DFT results

Formula & System & Method & Remark & Harmonic vibrational frequency [cm⁻¹] \\
\hline
β-Si$_3$N$_4$(0001) with 6.0 NH$_2$/nm² and 6.0 NH/nm² & band of the Mo-N stretch of N bonded to Mo and Si (mixed with the twist of NH2 bonded to two Si; Si-N stretch of N bonded to Mo and Si; one mode per cell) at the reacting site before the step N-MoF5* + N2H4 → N-MoF4(NHNH2)* + HF (earlier: MoF6 binds at N-H and loses F as HF; one surface proton had also moved), cell area 1.5 nm² & DFT (PBEsol) & such values missed their lab check in r2SCAN+rVV10 & 1070 \\
clean Co(0001) surface & band of the Co-S stretch of S bonded to C and three Co (mixed with the motion of the slab's own bonds; one mode per cell) at the reacting site after the step EtSH → SEt* + H* (EtSH dissociates at a bond to H), cell area 0.8 nm² & rev-vdW-DF2 & such values missed their lab check in r2SCAN+rVV10; the product may have lower forms & 326 \\